{"compound": "Li₅V₃Te₇O₃₀", "space_group": "P1", "method": "r²SCAN+U", "remark": "the magnetic order is undecided", "magnetic moment [μB/atom]": 0.04}